DFT results

crystal; symmetry; case; theory; result
CaPdAs2; Cmcm; -; DFT (r2SCAN); volume 20.8 Å³ per atom
AlGa2P3; P3m1, No. 156; neutral missing aluminum atom (VAl) (site 1 of 2), supercell size: 36 atoms, reference: pure elements; PET-OMat-S (machine-learned potential); defect formation energy 4.75 eV
Al2Cu3Ni3; P3m1, No. 156; -; PET-OMat-S (machine-learned potential); bulk modulus 143 GPa
NiNbB2; Pnma, No. 62; aluminum atom occupying a nickel lattice site (AlNi), 12.5% Al-doped; r2SCAN+SOC; density of states within about 0.4 eV of the Fermi level 0.347 states/eV per atom